According to DFT (PBEsol), SnSi2HfO8 (Pmmm) (remark: doubtful) has an energy of mixing from Sn3HfO8 and Si3HfO8 in the Pmmm structure of 11.56 meV/atom.